DFT results

Q: What does ωB97M-V/SMD//B3LYP-D4 give for the first transition structure for solution-phase (water) scission of the Si–N linkage of Si(OH)₂F–NHSiH₃, a silicon nitride cluster model, by OH⁻ with N(CH₃)₄⁺ (3 further explicit waters, etchant at 1 mol/L, its parts already together, associative path; at this point: Si-O forms and 2 H transfers)?
A: The Wiberg bond index of the Si–N bond to the leaving group is 0.76, the IAO partial charge of the central Si is 1.88 e, the intrinsic atomic orbital (IAO) charge of the departing nitrogen is -1.20 e and the forming-bond Si–O Wiberg index is 0.23.

Q: What does ωB97M-V/SMD//B3LYP-D4 give for the first intermediate in the aqueous cleavage of the Si-N bond of Si(NH2)(OH)2-NHSiH3 (a cluster model of silicon nitride) by two HF (3 further explicit waters, etchant at 1 mol/L, its parts already together, associative path; at this point: adduct)?
A: The Wiberg bond index of the Si–N bond to the leaving group is 0.76, the IAO partial charge of the central Si is 1.85 e, the intrinsic atomic orbital (IAO) charge of the departing nitrogen is -1.19 e and the Si-F WBO (newly formed bond) is 0.46.

Q: What does ωB97M-V/SMD//B3LYP-D4 give for the fourth intermediate in the aqueous cleavage of the Si-N bond of Si(NH2)3-NH2 (a cluster model of silicon nitride) by H2F3⁻ (3 further explicit waters, etchant at 1 mol/L, associative path; at this point: adduct)?
A: The Wiberg bond index of the Si–N bond to the leaving group is 0.53, the IAO partial charge of the central Si is 1.79 e, the intrinsic atomic orbital (IAO) charge of the departing nitrogen is -0.81 e and the Si-F WBO (newly formed bond) is 0.49.

Task: estimate the ωB97M-V/SMD//B3LYP-D4 result for the third transition state in the aqueous cleavage of the Si-N bond of Si(OH)3-NHSiH3 (a cluster model of silicon nitride) by F⁻ (4 further explicit waters, etchant at 1 mol/L, associative path; at this point: H transfer).
Answer: Wiberg bond index of the Si–N bond to the leaving group 0.35, IAO partial charge of the central Si 1.88 e and intrinsic atomic orbital (IAO) charge of the departing nitrogen -0.94 e

Task: estimate the ωB97M-V/SMD//B3LYP-D4 result for the intermediate in the aqueous cleavage of the Si-N bond of Si(NH2)3-NH2 (a cluster model of silicon nitride) by water (1 further explicit water, in pure water, associative path; at this point: adduct).
Answer: Wiberg bond index of the Si–N bond to the leaving group 0.34, IAO partial charge of the central Si 1.72 e, intrinsic atomic orbital (IAO) charge of the departing nitrogen -0.77 e and Si-O WBO (newly formed bond) 0.60

Task: estimate the ωB97M-V/SMD//B3LYP-D4 result for the first intermediate of hydrolysis of the Si-N bond of the SiBN cluster model SiF₃-NHBH₂ in water (3 further explicit waters, in pure water, associative path; at this point: adduct).
Answer: Wiberg bond index of the Si–N bond to the leaving group 0.70, IAO partial charge of the central Si 2.00 e, intrinsic atomic orbital (IAO) charge of the departing nitrogen -0.97 e and Si-O WBO (newly formed bond) 0.57

Q: What does ωB97M-V/SMD//B3LYP-D4 give for the first-formed intermediate of the aqueous etch step in which H2O, with the help of NH₃, breaks the Si-N bond of Si(NH₂)F₂-NHSiH₃ (a cluster representing silicon nitride) (3 further explicit waters, etchant at 1 mol/L, associative path; at this point: adduct)?
A: The Wiberg bond index of the Si–N bond to the leaving group is 0.75, the IAO partial charge of the central Si is 1.87 e, the intrinsic atomic orbital (IAO) charge of the departing nitrogen is -1.19 e and the Si-O WBO (newly formed bond) is 0.65.